Simulation summary

## 4H-SiC, V_C, 4H polytype, charge +1, spin 1/2, on the quasi-cubic site of C, about Cs symmetry, nucleus: Si with 3 C at 1.86 to 1.91 Å, 3.04 Å from the atom with the most spin
PBEsol on HSE06 geometries results
remark: the isotropic part lacks core polarization
²⁹Si isotropic hf coupling (A_xx + A_yy + A_zz)/3: -97.1 MHz
silicon-29 dipolar hyperfine coupling constant (A∥ − A_iso)/2: -12.4 MHz

## wurtzite AlN with 12.5% B on the cation sublattice, cell relaxed to zero stress, single Al₄₂B₆N₄₈ SQS, lowest-energy polarization inversion path found with no imposed uniformity, 48 f.u.
HSE06 on r2SCAN+rVV10 geometries results
remark: not checked against measurements
ferroelectric switching barrier: 78.2 meV per formula unit

## gaseous SnCp, name: (cyclopentadienyl)tin
binary-encounter-Bethe (BEB) theory on Hartree-Fock orbitals with an ωB97M-V threshold results
remark: not checked against measurements
σ_ion (total, electron impact, 50 eV): 15.8 Å²
σ_ion (total, electron impact, 70 eV): 16.0 Å²
σ_ion (total, electron impact, 100 eV): 15.0 Å²
σ_ion (total, electron impact, 200 eV): 11.3 Å²
σ_ion (total, electron impact, 500 eV): 6.42 Å²
σ_ion (total, electron impact, 1000 eV): 3.84 Å²

## gas-phase reaction AlMe2(NHEt) → AlHMe2 + HN=CHMe
CCSD(T)//PBE0-D3(BJ) results
remark: not checked against measurements
reaction enthalpy change, ΔH_rxn (298 K): 184.1 kJ mol⁻¹

## polar orthorhombic (space group No. 29) Hf₀.₅Zr₀.₅O₂ co-substituted with Gd (6.25% of cation sites) and Ce (3.12% of cation sites) plus compensating O-site vacancies (1.56% of O sites), σ = 0, single SQS configuration, Zr₁₅Hf₁₄Gd₂CeO₆₃
HSE06 results
remark: not checked against measurements; 4f levels left out
calculated band gap (counting any defect levels): 3.8 eV

## brookite-type TiO₂ in which hafnium replaces 3 of the titanium atoms in 8 formula units, single quasirandom supercell with P1 symmetry at zero stress
HSE06 on r2SCAN+rVV10 geometries results
remark: not checked against measurements; the brookite cell's phonons weren't tested
calculated band gap: 4.2 eV

## beta-Si3N4 [P63/m], P on Si's site next to a vacancy of Si, in its lowest form at each charge
DD-r2SCAN results
remark: not checked against measurements
defect relaxation volume in charge state -3 at E_F = E_VBM: 3.1 Å3
relaxation volume of the defect with charge -3, electron chemical potential at the CBM: -3.6 Å3
dΔE_f/dε for (001) in-plane biaxial strain (positive in tension), q = -3, ε_F = 0 at the VBM: -76 meV/%
strain sensitivity of the defect formation energy under [100] uniaxial tensile stress, signed minimum over orientations (q = -3, Fermi level at VBM): -141 meV/%
maximum strain derivative of the defect formation energy over orientations, uniaxial tension along [100], charge state -3, Fermi level at the VBM: 105 meV/%

## α-cristobalite SiO₂(101) with 4.9 ≡Si-OH per nm² (one OH per surface Si bearing it), etch step (*O)2(*S)SiF + HCl(g) → (*O)(*S)SiClF + *OH (HCl breaking the Si-O back bond; S in place of one of the site's O neighbours), lateral cell area of 1.63 nm²
rev-vdW-DF2//r2SCAN+rVV10 results
remark: r2SCAN+rVV10 missed its lab check on barriers
energy barrier from the adsorbed state: 1.41 eV
transition state energy with respect to the separated reactants: 1.10 eV
barrier height for the reverse reaction: 0.27 eV

## aqueous equilibrium C6H22N4⁴⁺ ⇌ C6H21N4³⁺ + H⁺, ligand, in any protonation state: triethylenetetramine
DLPNO-CCSD(T)/CBS//B3LYP-D4 plus ωB97M-V/SMD solvation with no outer waters and a literature proton hydration energy results
remark: the same calculation in ωB97M-V/SMD missed its lab check; the method's mean absolute error on like measurements is 3.2 log units
ionisation constant pKa at 25 °C: 1.4

## the product complex of the gas-phase ligand exchange RuF5 + AlH(CH3)2 → RuHF4 + Al(CH3)2F, quartet
ωB97M-V//ωB97X-D3(BJ) (ωB97X-V for some structures) results
remark: not checked against measurements
enthalpy change from the free reactants at 298 K: -483.6 kJ mol⁻¹

## gas-phase silylation Al(CH3CH(CH3)O)(CH3)2 + SiH4 → Al(SiH3)(CH3)2 + CH3CH(CH3)OH
CCSD(T)//ωB97X-D3(BJ) results
remark: not checked against measurements
enthalpy change from reactants to products at 298 K: 146.3 kJ mol⁻¹

## the gas-phase reaction POCl3 → PCl3 + O
a collision-limit estimate on ωB97M(2)//PBE0-D3(BJ) results
remark: not checked against measurements
log10(k∞,max/s⁻¹) at 200 °C: -38.7
log10(k∞,max/s⁻¹) at 300 °C: -28.9
log10(k∞,max/s⁻¹) at 400 °C: -22.0

## amorphous ternary oxide containing gallium and zinc in a mole ratio of 1 to 5, hydroxyl's O at interstitial H (charge -1; with two electrons trapped on metals)
r2SCAN ΔSCF results
remark: a learned potential made the glass; without the cell's charged background, about 0.2 eV higher per unit of positive charge; some sites may ionize in a larger cell; most sites include a lasting rearrangement of the glass; most sites are probably less stable than at charge +1
mean O 1s core-level binding-energy shift over 8 sites (relative to the O mean in the defect-free film): 1.31 eV
O 1s binding energy minus its mean over O atoms in the defect-free film, lowest of 8 sites: 0.43 eV
highest O 1s core-level shift among 8 sites, relative to the mean O 1s binding energy of the defect-free film: 1.95 eV

## amorphous In-Ga-Zn oxide (In:Ga:Zn = 1:3:6), O atom (neighbours Ga at 1.85 Å (which has 3 O), Ga at 1.86 Å (4 O), Zn at 2.08 Å (4 O); 2.98 Å from the defect) at an O vacancy (charge +1; the missing O was bonded to 2 Ga and 2 Zn; nearest metals Ga at 1.9 Å, Zn at 2.4 Å, Zn at 2.4 Å, Ga at 2.7 Å and Ga at 3.5 Å)
LAK on r2SCAN geometries results
remark: not checked against measurements; a learned potential made the glass; this form is never the stable one in HSE06
A_iso(¹⁷O): -57.2 MHz
principal value of A(¹⁷O) with the smallest magnitude: -44.9 MHz
oxygen-17 principal hyperfine parameter A of intermediate magnitude: -45.3 MHz
largest-magnitude ¹⁷O A-tensor principal component: -81.3 MHz

## diamond cubic Si, (As_Si–V_Si) defect complex, 0 charge state, S = 1/2, symmetry close to Cs
HSE06 results
total arsenic spin population: 0.01 electrons
total silicon spin population: 0.99 electrons

## Mg at the Σ3 (112)[1-10] symmetric tilt grain boundary in bcc Mo, one solute atom per 0.73 nm²
r2SCAN results
remark: only its sign was checked against measurements
Δ(2γ_int) per solute atom in the Rice-Wang model, solute at its most stable site on either fracture surface (negative = embrittling): -1.56 eV
change in the Griffith work of interfacial separation due to the solute (most stable site on either fracture surface): -0.34 J/m2

## gaseous SnCl3(OiPr)⁻, doublet, anion of: trichloro(isopropoxo)tin
ωB97X-D3(BJ) results
zero-point energy: 2.747 eV

## rock salt MgO, V_Mg, charge +2, spin 2, about D4h symmetry, nucleus: O with 6 Mg at 2.06 to 2.14 Å, 2.95 Å from the atom with the most spin, mean of 8 alike
r2SCAN on HSE06 geometries results
remark: HSE06, which gave the structure, may spread the hole too far
electric quadrupole interaction constant eQV_zz/h of O-17: -0.71 MHz
spin density integrated over the atom's Voronoi cell: 0.037 electrons

## C₂H₆ on the mixed hafnium/nitrogen-terminated HfN (100) surface
rev-vdW-DF2 results
remark: the program warned about an electronic state
ΔE_ZPE,ads: 0.02 eV
net Bader charge of the adsorbate: -0.07 e
work function shift on adsorption at 1 adsorbate per 1.03 nm²: -0.20 eV
largest harmonic frequency of the adsorbed species: 3010 cm^-1

## MoSi₂ (molybdenum silicide) [No. 139], random distribution of B on the Si sublattice, 5.8 defects per 100 lattice sites, i.e. 9% of the Si sublattice
r2SCAN on PBEsol geometries results
DOS at E_F: 0.26 states/(eV atom)

## wurtzite ZnO with Be on 33.3% of the cation sites, stress-free, one quasi-random Zn32Be16O48 cell, uniform polarization reversal through the layered hexagonal structure
LDA results
remark: not checked against measurements
ferroelectric switching barrier: 222.8 meV per formula unit
ΔE between final and initial polarization states, E_final − E_initial, with dopants kept on their original sites: -1.0 meV per formula unit
P_s along c (ΔP/2): 98.9 μC/cm²

## conversion of adsorbed CCHCHCCCHO and adsorbed oxygen into adsorbed CCHCHCCCO and adsorbed OH on Rh(211)
rev-vdW-DF2 results
remark: not checked against measurements
ΔE_r (each adsorbed species calculated separately): -0.07 eV

## H-covered (0001) surface of AlN, reaction Ga(CH3)3(g) + H* → Ga(CH3)2* + CH4(g) (exchange with a surface group; the molecule's C atom bonds to the surface group's H atom, and the rest of the molecule stays on the surface) at a surface Al atom, H on 3 of every 4 surface atoms, 1.00 nm² slab cell
r2SCAN+rVV10 results
remark: not checked against measurements; other bonds change too
forward barrier from the beginning of the reaction path: 2.89 eV
E_TS relative to separated reactants: 0.91 eV

## Ir(111) surface with a 1/4 ML (2×2) oxygen overlayer in fcc hollow sites, S atom (bonded to 2 H, and to Ir of the surface) of intact adsorbed H2S, adsorbed at a surface density of 0.98 × 10¹⁴ per cm²
r2SCAN ΔSCF on r2SCAN+rVV10 geometries results
S 2p3/2 BE (vs. E_F, one-point calibration to experiment): 163.82 eV